| crystal | space group | functional | result |
|---|---|---|---|
| Nb2OsB2 (niobium osmium boride) | P4/mnc, tetragonal | DFT-r2SCAN | field gradient Vzz (Os) -3.69 ×10²¹ V/m²; field gradient's asymmetry (Os) 0.00 |
| AuAlTe2 (gold aluminum telluride) | Ibam, orthorhombic | r2SCAN+rVV10 | field gradient Vzz (Au) -40.9 ×10²¹ V/m²; field gradient's asymmetry (Au) 0.10; quadrupole coupling size (Au) 541 MHz; highest NQR line (Au) 271 MHz |